Computed values

SrMgZnAgSi2 (Cm)
functional: PET-MAD-S 1.6 (machine-learned potential)
energy of mixing from SrMgAg2Si2 and SrMgZn2Si2 in the P-3m1 structure: 1.413 meV/atom